Simulation summary

[RPBE on r2SCAN+rVV10 geometries] one indium atom on a free-standing graphene sheet with a 21.8° tilt boundary of 5- and 7-membered carbon rings (remark: not checked against measurements): barrier to pass through the sheet from where it lands = 8.63 eV
[ωB97M-V//ωB97X-D3(BJ)] dissociative (e,2e) reaction of gas-phase NH2 leading to neutral NH and the H⁺ ion (remark: not checked against measurements): thermochemical threshold energy at 0 K = 17.41 eV
[RPBE//r2SCAN+rVV10] N-covered Cu(111) at a coverage of 1.5 N atoms/nm², starting from the clean surface, removal of one surface atom as Cu(g), 0.66 nm² cell (remark: not checked against measurements; an upper bound): removal energy (at the easiest site found, with any ligands taken from the surface) = 3.71 eV
[transition-state theory on ωB97M-V//r2SCAN+rVV10] amorphous SiO2 with 4.1 OH per nm², TaCl5 adsorbed, 1.45 nm² cell, gas at 10 Pa (remark: not checked against measurements; one patch of a glass that a learned potential made; the slab has a lower form): log10 of the equilibrium fractional coverage by the intact molecule, ignoring reactions (250 °C) = -2.4
[r2SCAN + T-matrix and Boltzmann transport] zincblende GeSi (F-43m, no. 216), Y_Si center, ordered model, charge +1, Y relaxed off the site, no free-carrier scattering, 1e20 defects/cm³ (remark: this method missed its lab check on dopants that give free carriers; rough, as its electronic state depends on the k-points; the real, disordered material conducts heat much less well; sensitive to a small gap between the defect's levels): mean phonon-defect scattering rate from the force-constant change alone (0.5 THz) = 0.071 ns⁻¹, mean phonon-defect scattering rate from the force-constant change alone (1 THz) = 1.3 ns⁻¹, mean phonon-defect scattering rate from the force-constant change alone (1.5 THz) = 36 ns⁻¹, mean phonon-defect scattering rate from the force-constant change alone (2 THz) = 94 ns⁻¹, mean phonon-defect scattering rate from the force-constant change alone (3 THz) = 130 ns⁻¹, mean phonon-defect scattering rate from the force-constant change alone (4 THz) = 100 ns⁻¹
[r²SCAN] Σ25 [11-2](534) symmetrical tilt grain boundary in face-centered cubic aluminum (remark: not checked against measurements): work of separation to the crystal's plain, relaxed faces = 1.46 J/m², work of cleaving the perfect crystal on the boundary's planes = 2.06 J/m²
[ωB97M-V//ωB97X-D3(BJ)] gaseous IrF4, name: iridium tetrafluoride (remark: not checked against measurements; a ground state's spin is unsure): adiabatic ionization energy = 12.26 eV
[HSE06] AgSb3Zr5 (P63/mcm, no. 193), r2SCAN structure: mean Fermi velocity = 4.54 ×10⁵ m/s
[a collision-limit estimate on ωB97M-V//PBE0-D3(BJ) with Lindemann falloff] gas-phase reaction Al(CH3CH(CH2)CH3)2I → Al(CH3CH(CH2)CH3)2 + I (remark: not checked against measurements): log10 of an upper bound on the rate constant in s⁻¹ (300 °C, in 100 Pa of N2) = -16.8
[rev-vdW-DF2//r2SCAN+rVV10] bare Pt(111), reaction RuCp2 → Ru(C5H5)* + C5H5* (RuCp2 = bis(cyclopentadienyl)ruthenium), 1.07 nm² cell (remark: r2SCAN+rVV10 missed its lab check on barriers; a higher saddle may lie on the way; its electronic state is in doubt): transition-state energy (relative to the separated reactants) = -1.58 eV
[HSE06 on r2SCAN+rVV10 geometries] t-phase Hf0.5Zr0.5O2 (P42/nmc) with 6.25% Al (cation-site basis) and 1.56% compensating O vacancies (O-site basis), clamped to the polar phase's (111) plane at -1% biaxial strain, in its own lowest orientation, one quasi-random Hf15Zr15Al2O63 cell (remark: the same calculation in r2SCAN+rVV10 missed its lab check; the tetragonal cell is distorted, and is tetragonal only on average): energy relative to the polar Pca21 film = 3.1 meV per formula unit
[rev-vdW-DF2] Br in place of one Si atom in the top plane of the Si-terminated IrSi(011) surface, axes b < a < c, Br relaxes off the site (remark: this method missed its lab check on pure metals): substitution energy (Br taken from gaseous HBr minus ½ H2, Si returned to solid Si) = 0.88 eV
[ωB97M-V//ωB97X-D3(BJ)] gas-phase dissociative ionization e⁻ + BMe2Br → BMeBr + CH3⁺ + 2 e⁻ (remark: not checked against measurements): thermochemical threshold energy at 0 K = 14.29 eV
[r2SCAN+rVV10] hydrogenated amorphous silicon carbonitride (a-SiCN:H, 21 at.% H, Si46N32C26H28 cell), one H2O molecule, at one cell's lowest site, centred 2.05 Å from the nearest atom of the undisturbed glass, closest contact H to H 2.00 Å, at rest (remark: the glass is a bond-switching model; for the intact gas, which may also react with the glass): harmonic wavenumber of the guest with the glass held still (highest mode) = 3690 cm-1, harmonic wavenumber of the guest with the glass held still (2nd highest mode) = 3580 cm-1, harmonic wavenumber of the guest with the glass held still (3rd highest mode) = 1620 cm-1, harmonic wavenumber of the guest with the glass held still (4th highest mode) = 500 cm-1, harmonic wavenumber of the guest with the glass held still (5th highest mode) = 450 cm-1, harmonic wavenumber of the guest with the glass held still (6th highest mode) = 410 cm-1
[r2SCAN+rVV10] Si(111) with one F bonded to every outermost Si atom, etch step (*Si)3Si• + CF4(g) → (*Si)3SiF + CF3(g) (the dangling bond taking F from CF4), 1.15 nm² cell (remark: this method missed its lab check on barriers; semilocal DFT tends to lower or remove radicals' barriers): activation barrier (from the adsorbed state) = 1.14 eV, transition-state energy (relative to the separated reactants) = 0.96 eV, reverse barrier (from the adsorbed products) = 1.35 eV, overall barrier (largest rise from any state to a later one, desorption included) = 1.14 eV
[harmonic transition-state theory on rev-vdW-DF2] CH2CN* → CHCN* + H* on the Si-terminated CoSi2(111) surface (remark: this method missed its lab check on barriers): log10 of the forward rate constant in s⁻¹ (200 °C) = 4.5, log10 of the forward rate constant in s⁻¹ (300 °C) = 6.2, log10 of the forward rate constant in s⁻¹ (400 °C) = 7.4, log10 of the backward rate constant in s⁻¹ (300 °C, per site at unit coverages) = 6.4